tetragonal Pb2Hg3Se5 in No. 119; DFT (LDA); formation energy per atom -0.18 eV/atom
Ga4Al3As7 in R3m, R3m order with 29% unlike pairs; PET-MAD-S 1.6+D3(BJ) (machine-learned potential); total energy minus that of the R3m configuration in which 14% of pairs are unlike 0.516 meV/atom
trigonal LuF3 in No. 164, at 4 GPa; PET-OMat-S+D3(BJ) (machine-learned potential); mean atomic volume 13.1 Å³ per atom
tetragonal BaSrHf2O6 in No. 123, (001) in-plane biaxial strain of -1%; PET-OMAD-S (machine-learned potential); strain energy 3.461 meV/atom; average in-plane stress (σ_xx + σ_yy)/2 (tensile > 0) -4.038 GPa